Crystal	Space group	Case	Functional	Remark	Result
IrNi<sub>5</sub>	No. 38	(010) facet, 7.6-Å-thick slab	r2SCAN	-	work function 4.47 eV
ordered Sn<sub>0.45</sub>Ge<sub>0.15</sub>Si<sub>0.4</sub>	No. 5	-	PET-OMat-S (machine-learned potential)	-	arithmetic mean of the Voigt and Reuss shear moduli 33.28 GPa; Young's modulus E in the Hill approximation 82.20 GPa; Γ-point frequency of the computational cell's topmost phonon branch 385.8 cm^-1; Ge<sub>3</sub>Si<sub>2</sub>–Sn<sub>3</sub>Si<sub>2</sub> mixing energy (Imm2 endmembers as reference) 10.23 meV/atom; ν<sub>H</sub> 0.235; empirical-model Hv 5.025 GPa
Sr2OsO6	P-3	-	r2SCAN	-	a 5.491 Å; lattice parameter c 4.382 Å
TaSiTe	No. 129	ultrathin sheet, N = 3 layers	r2SCAN+rVV10	-	work function 4.30 eV
brownmillerite Sr<sub>2</sub>In<sub>2</sub>O<sub>5</sub>	No. 46	point defect K<sub>Sr</sub>, 12.5% K-doped	B1WC	doubtful: a missing or small moment may come from starting with too little spin, or none	net spin magnetization integrated over the cell 0.000 μB; maximum site-projected spin moment 0.000 μB
Zr<sub>4</sub>NbGa<sub>3</sub>	No. 140	point defect Ta<sub>Zr</sub>, 4.17% Ta-doped	r2SCAN+SOC	-	electronic density of states near the Fermi level (within about 0.4 eV) 0.894 states/eV per atom
Ti<sub>2</sub>Ru	No. 63	(010) facet, 19.8-Å-thick slab	PET-OMAD-S (machine-learned potential)	-	surface formation energy 2.34 J/m2
VPt<sub>4</sub>	No. 87	-	PET-OMAD-S (machine-learned potential)	without LO-TO splitting	top zone-centre optical mode 200 cm^-1
Al<sub>7</sub>P<sub>3</sub>As<sub>3</sub>Sb	No. 44	neutral point defect V<sub>P</sub> (site 1 of 3), 28-atom cell, chemical potentials of the pure elements	r2SCAN	-	formation energy 4.34 eV
Zr<sub>4</sub>Co<sub>7</sub>Ge<sub>6</sub>	No. 229	point defect Sr<sub>Zr</sub>, 1 out of 8	PET-OMat-S (machine-learned potential)	-	energy of substitution 2.52 eV
Zr<sub>3</sub>Au<sub>2</sub>Zn<sub>4</sub>	No. 12	-	HSE06	-	electronic density of states near the Fermi level (within about 0.2 eV) 0.551 states/eV per atom
Pd<sub>3</sub>AuCu	No. 15	-	LDA (VWN)	-	electronic density of states near the Fermi level (within about 0.2 eV) 1.131 states/eV per atom
SrCaTi2O6	I-42m	-	PBEsol	doubtful: the cell and its end members may not have kept one structure	CaTiO<sub>3</sub>–SrTiO<sub>3</sub> mixing energy (I4/mcm endmembers as reference) 6.340 meV/atom
Au<sub>3</sub>In<sub>2</sub>Sn	-	slab cut parallel to the (010) plane, around 8 Å in thickness, indices relative to the ordered structure's axes	HSE06	doubtful	electronic density of states near the Fermi level (within about 0.2 eV) 0.319 states/eV per atom
Pt6Pd2B	Fm-3m	Zn substituting for Pt, 1 in 24	r2SCAN	-	a 8.059 Å; avg. dopant–NN distance 2.312 Å; volume change per atom -0.246 %
rhombohedral NdOF	No. 166	-	LDA (VWN)	-	magnetic moment per atom 1.00 μ_B/atom
Hf5Ru4Co	P4/mmm	(110) surface, 9.1 Å film	BEEF-vdW	doubtful: it includes the strain energy of another functional's geometry	surface formation energy 2.26 J/m2
LaScP	No. 139	point defect Lu<sub>Sc</sub>, 1 out of 10	r2SCAN	-	energy of substitution 0.29 eV
TlZnCl<sub>3</sub>	No. 12	(001) facet, 19.4-Å-thick slab	r2SCAN+SOC	doubtful: it includes the strain energy of another functional's geometry	surface formation energy 0.06 J/m2
Ti<sub>2</sub>TaW<sub>2</sub>Mo<sub>4</sub>	No. 12	(100) facet, 6.4-Å-thick slab	MACE-MPA-0 (machine-learned potential)	-	surface formation energy 2.96 J/m2
ordered Mg<sub>0.25</sub>Zn<sub>0.75</sub>Se<sub>0.375</sub>S<sub>0.125</sub>Te<sub>0.5</sub>	No. 42	-	SevenNet-l3i5 (machine-learned potential)	-	formation energy -0.70 eV per atom
PtIn<sub>2</sub>	No. 140	(101) facet, 8.5-Å-thick slab	r2SCAN	-	work function 4.40 eV
CdO	No. 223	neutral point defect V<sub>Cd</sub>, supercell of 24 atoms	r2SCAN	-	mean outward relaxation of the nearest neighbours around the defect 0.317 Å; max. displacement of host atoms 0.323 Å
FeCo<sub>3</sub>Ge	No. 63	(001) facet, 7.9-Å-thick slab	MS-B86bl	-	work function 4.48 eV
MnAl	No. 221	point defect Pt<sub>Mn</sub>, 12.5% Pt-doped	r2SCAN	-	electronic density of states near the Fermi level (within about 0.4 eV) 0.445 states/eV per atom; spin polarization P close to the Fermi level -34.03 %; net spin magnetization integrated over the cell 23.02 μB; maximum site-projected spin moment 3.557 μB
ordered Mg<sub>0.25</sub>Cd<sub>0.25</sub>Zn<sub>0.5</sub>Se	No. 25	neutral point defect V<sub>Se</sub> (next to 2 Cd and 2 Zn), 32-atom cell, chemical potentials of the pure elements	PBEsol	-	formation energy 2.89 eV
SbAsTe<sub>3</sub>	No. 12	point defect S<sub>Sb</sub>, 1 out of 6	PET-OMat-S (machine-learned potential)	doubtful: it includes the strain energy of another functional's geometry	energy of substitution 1.50 eV
ZrGe<sub>2</sub>Si<sub>3</sub>N<sub>8</sub>	No. 44	neutral point defect Zr<sub>Ge</sub>, 28-atom cell, chemical potentials of the pure elements	PBEsol	-	formation energy -2.06 eV
Ni<sub>6</sub>SbTe<sub>2</sub>	No. 107	(100) facet, 3.8-Å-thick slab	r2SCAN	-	work function 4.53 eV
KLaFe<sub>2</sub>O<sub>6</sub>	No. 123	neutral point defect K<sub>La</sub>, supercell of 40 atoms	HISS	doubtful	net spin magnetization integrated over the cell 30 μB
Mg5Ni	P4/mmm	(110) surface, 6.6 Å film	r2SCAN+rVV10	-	surface formation energy 1.03 J/m2
ordered Ta<sub>0.75</sub>Nb<sub>1.25</sub>N<sub>3</sub>	No. 6	-	r2SCAN	-	calculated density 9.754 g/cm3; average nearest-neighbor distance 2.121 Å; a 8.165 Å; unit-cell parameter b 2.991 Å; lattice parameter c 8.194 Å; lattice parameter β (conventional cell) 91.11 deg